Calculated properties

According to r2SCAN meta-GGA, Fe1 Ge2 Y1 (space group P21/m, No. 11) has an occupation n_4d per Y atom of 2.1, a DOS-weighted average of E − E_F over occupied Y 4d states of -2.64 eV, an occupation n_3d per Fe atom of 7.0, a DOS-weighted average of E − E_F over occupied Fe 3d states of -2.13 eV, an occupation n_4s per Ge atom of 1.4 and a DOS-weighted average of E − E_F over occupied Ge 4s states of -9.18 eV.